First-principles data

[r2SCAN meta-GGA] Mg2MnIrO6 (space group R3): bulk modulus = 202 GPa
[r2SCAN+rVV10] Hf1 P2 S6 (space group R3, no. 146): volume = 23.2 Å³/atom
[HSE06 hybrid DFT] Ba1 K1 Mo1 O6 Y1 (space group F-43m, no. 216): calculated least direct gap = 3.21 eV
[r2SCAN meta-GGA] HfO (space group P-62m): density = 12.98 g/cm³, energy above competing phases = 80 meV/atom, cohesive energy = 7.39 eV/atom
[GGA-PBEsol] Hf3 O1 Zr1 (space group P3m1, no. 156): formation energy = -1.01 eV/atom
[r2SCAN meta-GGA] full-Heusler Fe2TiGe (space group Fm-3m): bulk modulus = 233 GPa
[AMSET without the carriers' screening of phonons (r2SCAN's bands fitted to HSE06's, with spin-orbit coupling)] Ag2ZnSiTe4 (space group I-4), temperature: 600, bands: hse06, carriers: holes, doping: 19: mobility of holes at 600 K by AMSET = 50 cm²/(V s), mobility of holes at 600 K by AMSET along the second-best axis = 46 cm²/(V s), share of polar phonons in the pure crystal's scattering of holes at 600 K = 91 %, rate at which polar phonons scatter holes in the pure crystal at 600 K = 62.1 per ps, mobility with 10¹⁹ holes per cm³ at 600 K by AMSET = 37 cm²/(V s), conductivity with 10¹⁹ holes per cm³ at 600 K by AMSET = 59 S/cm
[r2SCAN meta-GGA] Ca1 P1 Rb4 (space group P4/nmm, no. 129): largest atomic moment = 0.04 μB, magnetisation = 0.01 T, size of the spin polarisation at Fermi level = 1 %
[r2SCAN meta-GGA] Au1 Cs1 P2 Si1 (space group Cmme, no. 67): bulk modulus = 28 GPa
[HSE06+D3] O3 Sn1 Zr1 (space group R-3, no. 148): highest vibration at Γ, without the longitudinal shift, in HSE06 = 689 cm⁻¹, share of the strongest infrared line in the strength of all, in HSE06 = 39 %, strength of the strongest infrared line in HSE06 = 2386 km/mol per formula unit, strength per volume of all the infrared lines in HSE06 = 74.53 km/mol per Å³
[r2SCAN meta-GGA] B8 Sc3 Ti1 (space group P6/mmm, no. 191): formation energy = -0.95 eV/atom
[r2SCAN meta-GGA] B3 Be1 Ni4 W4 (space group Pm, no. 6): bulk modulus = 313 GPa
[r2SCAN meta-GGA] Hf1 P8 Ru1 (space group P-31c, no. 163): density = 5.26 g/cm³, energy above competing phases = 80 meV/atom, cohesive energy = 4.48 eV/atom, states at Fermi level = 0.30 per eV per atom
[r2SCAN+U] Mg4 Ni1 O5 (space group R-3m, no. 166), temperature: 300: share of the heat-carrying phonons' scattering that is by four-phonon collisions at 300 K by the Boltzmann equation in r2SCAN+U = 9.6 %, free path beyond which half of the heat is carried at 300 K by the Boltzmann equation in r2SCAN+U = 16.6 nm, rise in the lattice thermal conductivity in r2SCAN+U at 300 K with one isotope of each element = 10.1 %
[r2SCAN meta-GGA] C15 ErPt₂: bulk modulus = 185 GPa
[Boltzmann equation in PET-MAD, on a structure that the potential relaxed and DFT didn't] Cu1 La1 O2 (space group R-3m, no. 166), temperature: 300, grain: 50: mean lattice thermal conductivity at 300 K by the Boltzmann equation in a learned potential = 14.88 W/(m K), lattice thermal conductivity in its best direction at 300 K by the Boltzmann equation in a learned potential = 16.30 W/(m K), lattice thermal conductivity in its worst direction at 300 K by the Boltzmann equation in a learned potential = 14.17 W/(m K), ratio of the best direction's lattice thermal conductivity to the worst's at 300 K by the Boltzmann equation in a learned potential = 1.15, mean lattice thermal conductivity with one isotope of each element at 300 K by the Boltzmann equation in a learned potential = 14.93 W/(m K), mean width of the phonons, as a share of their frequency, at 300 K by the Boltzmann equation in a learned potential = 2.58 %